1. tetragonal BaTiO3 (P4mm), at 2 GPa: HSE06 calculated energy band gap 3.33 eV; vs measured: BaTiO3 (tetragonal, P4mm) at ambient pressure: band gap 3.2 eV (approximate)
2. ZrTeO5 (Amm2): PBEsol formation enthalpy -1.89 eV per atom
3. Mn3Fe3Ga2C2 (P-4m2): RPBE (remark: doubtful: it includes the strain energy of another functional's geometry) formation enthalpy -0.10 eV per atom
4. ordered Si0.5Ge0.25Sn0.25 (P3m1, #156), -2.25% uniaxial strain parallel to [1-100]: r²SCAN average volume per atom 23.8 Å3/atom
5. L12 Ni3Pt (Pm-3m, #221), same cell size and shape as MnNi3: SCAN electronic density of states near the Fermi level (within about 0.2 eV) 1.156 states/eV per atom, Fermi-surface average of vF 2.992 10⁵ m/s, spin polarisation of the electronic states near the Fermi level -72.47 %, largest on-site spin moment 0.861 Bohr magnetons
6. GaAgS2 (Amm2, #38): LDA (remark: doubtful: it includes the strain energy of another functional's geometry) total-energy difference E − E(ordered I-42d) 134.6 meV per atom
7. GeSiN2O (Cm, #8), -1.2% isotropic strain within the (001) plane: PET-MAD-S 1.6 (machine-learned potential) average volume per atom 12.7 Å3/atom
8. Cs2SiCl2F4 (I4/mmm, #139), +1% isotropic strain within the (110) plane: r²SCAN strain component in the direction normal to (110) -0.761 %
9. Sn3N4 (I-43d, #220): PBEsol (remark: doubtful) hole effective mass mh* harmonically averaged over directions 0.941 m₀
10. ordered InTe0.5S0.5 (Fmmm, #69), -0.8% isotropic strain within the (001) plane: r²SCAN average volume per atom 29.9 Å3/atom
11. ordered Sc0.4In0.2Al0.4N (R-3m, #166), uniaxial ε_[0001] = +2%, ε⊥ = 0: PBE energy relative to the unstrained structure 5.781 meV per atom, longitudinal stress in uniaxial tension (+) or compression (−) 8.560 GPa
12. AlPO4 (I-4, #82): PBEsol (remark: without LO-TO splitting) maximum zone-center phonon frequency (no LO-TO splitting) 1093 cm^-1